Simulation summary

- bare TiN(100) slab, reaction Mo(CO)6 → Mo(CO)5* + CO* at a full inhibitor layer of methanethiol (bound by MeSH → CH3S* + ½ H2; 6.2 per nm²), less one molecule per cell,, 1.78 nm² periodic slab model: r2SCAN+rVV10 Bader net atomic charge of the reacting Ti at the saddle point 1.89 e, Bader net atomic charge of the reacting Mo at the saddle point 1.41 e, Bader net atomic charge of the reacting C at the saddle point 0.82 e